CoNiAu₂Sn₈ (I4/mmm, No. 139) was studied in MACE-MPA-0 (machine-learned potential), where its bulk modulus equals 76 GPa.
Within hybrid DFT (HSE06), the Ta₃Nb₂Au(101) surface (P4/mmm, No. 123) (12.6-Å-thick slab) is found to have a work function of 3.58 eV.
The (100) surface of SrAuGa2Sn (Imm2) (4.4 Å film) was studied in DFT (r2SCAN), where its work function equals 3.94 eV.
Within hybrid DFT (HSE06), Mg₂Ac₄Ni₂O₁₁N (Pm, No. 6) (near configuration) (remark: doubtful: it includes the strain energy of another functional's geometry) is found to have an interaction energy of the pair (negative for attraction) of -4.138 eV.
Within r2SCAN+D3(BJ), substitutional Sn on the Ga site (SnGa) (site 2 of 5) in In₂Ga₅P₄As₃ (Cm, No. 8) (1 in every 10 substituted) (remark: doubtful) is found to have a substitution energy of 1.76 eV.
Within PBEsol+DMFT, substitutional Sb on the Mg site (SbMg) in Mg₆TiO₈ (Fm-3m, No. 225) (1 in every 24 substituted) (remark: doubtful: the result may have an error that comes from the set-up or the analysis) is found to have a largest lasting moment of a d shell in the paramagnet of 0.000 μB and a largest instantaneous moment of a d shell of 1.111 μB.
The (110) surface of Nb2IrPd (P4/mmm) (6.0 Å film) was studied in hybrid DFT (HSE06), where its density of states within about 0.2 eV of the Fermi level equals 0.535 states/eV per atom.
Within DFT (LDA), substitutional Sb on the P site (Sb_{P}) in a sheet of AgP₂VS₆ (1 in every 4 substituted) (remark: not the ground state; doubtful) is found to have a work function of 5.66 eV.
Within r2SCAN+D3(BJ), a 2D sheet of HfZrTaSe₆ (R3, No. 146) (layer count 1) is found to have a mean distance to the nearest neighbour of 2.623 Å, a height between the outermost atoms of 3.188 Å and a lattice constant a of 6.355 Å.
Substitutional In on the Te site (InTe) in SnTeS₄ (Pmn2₁, No. 31) (1 in every 4 substituted) was studied in r2SCAN+D3(BJ), where its substitution energy equals -1.77 eV.
Nb₄Se₇S (P3m1, No. 156) was studied in HSE12, where its density of states within about 0.4 eV of the Fermi level equals 0.424 states/eV per atom.
A 2D sheet of Mo₂Te₃Se was studied in DFT (PBEsol) (remark: doubtful), where its electron affinity equals 3.64 eV.
Substitutional Si on the Al site (SiAl) (next to 6 Al, 3 Cu and 3 Ti) in Ti₂CuAl (P3m1, No. 156) (1 in every 8 substituted) was studied in DFT (PBEsol), where its density of states within about 0.4 eV of the Fermi level equals 0.955 states/eV per atom.
Co substituting for Zr in ZrGeO4 (I41/a) (25% Co) was studied in mTASK, where its net spin moment of the cell equals 4.998 μB and its largest spin moment on one atom equals 3.234 μB.
the Pb₂Sn₄S₃Se₃(10-10) surface (P-3m1, No. 164) (3.6-Å-thick slab) was studied in DFT (r2SCAN), where its ionization energy equals 4.81 eV.
Hf substituting for Ag in chalcopyrite AgAlS2 (I-42d) (1 in 8) was studied in DFT (PBEsol) (remark: doubtful: the moment doesn't fit the electron count, so bands are partly filled on this k-mesh), where its net spin moment of the cell equals 2.704 μB and its largest spin moment on one atom equals 0.815 μB.